Calculated properties

Within r²SCAN, a Ti atom (bonded to 3 N at 1.98 to 2.09 Å, 2 O at 2.17 to 2.18 Å and 1 Cl at 2.43 Å; bonded to the added Cl; in the electrode's outer plane that the polarization points away from) at Cl on O's site (1.6 Å into the orthorhombic Hf0.5Zr0.5O2 from the electrode's outer plane that the polarization points away from) in a stack of TiN(111)/Hf0.5Zr0.5O2 (orthorhombic)/TiN(111) + 5.6 O/nm² (remark: one small model of the interface; the oxide has a head-to-head domain wall) is found to have a ground-state net Bader charge on the titanium atom of 1.69 e.